{"formula": "Ca₂LaBiN", "sg": "P4/mmm", "xc": "r2SCAN+rVV10", "nearest neighbours (Ca–N) [Å]": 2.46, "nearest neighbours (La–N) [Å]": 2.51, "nearest neighbours (La–Bi) [Å]": 3.49}
{"formula": "Ba₃Ca₃Mo₂N₈", "sg": "P2₁2₁2₁", "xc": "r2SCAN", "nearest neighbours (Mo–N) [Å]": 1.85, "nearest neighbours (Ca–N) [Å]": 2.37, "nearest neighbours (Ba–N) [Å]": 2.65}
{"formula": "Ac₃Ta₂O₂N₅", "sg": "I4/mmm", "xc": "r2SCAN", "nearest neighbours (Ta–N) [Å]": 2.00, "nearest neighbours (Ta–O) [Å]": 2.28, "nearest neighbours (Ac–O) [Å]": 2.52, "nearest neighbours (Ac–N) [Å]": 2.67}
{"formula": "Sr2IrC", "sg": "I-42d", "xc": "r2SCAN", "nearest neighbours (Ir–C) [Å]": 1.93, "nearest neighbours (Sr–C) [Å]": 2.79}